a-SiO2 with a low mass density, one CO2 molecule, diffusion bottleneck of a single cell, in an Si9O9 ring, centered 2.34 Å from the closest atom of the guest-free glass, closest contact d(C–O) = 2.56 Å / r²SCAN+rVV10 (remark: the glass is a bond-switching model) / length of the hop over the barrier 3.9 Å / largest net move of an atom of the glass in the hop over the barrier 0.4 Å / barrier of that single hop from its shallower side (at coarser settings) 0.10 eV / barrier of that single hop from its deeper side (at coarser settings) 0.74 eV